First-principles data

formula; space group; functional; result
yttrium monoselenide; P6_3mc; DFT (r2SCAN); "density ρ 4.377 g cm⁻³; mean nearest-neighbour distance 2.769 Å; lattice constant a 4.237 Å; lattice parameter c 8.191 Å; minimum nearest-neighbour distance for Y 2.769 Å"
Na2BrI; R-3m; DFT (PBEsol); "density ρ 3.592 g cm⁻³; mean nearest-neighbour distance 3.044 Å; lattice constant a 4.355 Å; lattice parameter c 21.34 Å; minimum nearest-neighbour distance for Na 3.005 Å"
CoRh2Pd2; I4/mmm; DFT (r2SCAN); "density ρ 11.41 g cm⁻³; mean nearest-neighbour distance 2.625 Å; lattice constant a 2.713 Å; lattice parameter c 18.89 Å; Rh-site bond length averaged over the 12 nearest neighbours 2.682 Å"
Cs2Rb2TeSe; P21/m; DFT (r2SCAN); "density ρ 3.475 g cm⁻³; mean nearest-neighbour distance 3.583 Å; lattice constant a 8.515 Å; unit-cell parameter b 6.016 Å; lattice parameter c 12.00 Å; conventional unit-cell parameter β 90.05 deg"